At the hybrid DFT (HSE06) level, Bi2In4S9(1 0 1) in P21/m (Bi-terminated, with S beneath, from the bulk band edges) shows an ionization potential (IP) of 5.7 eV.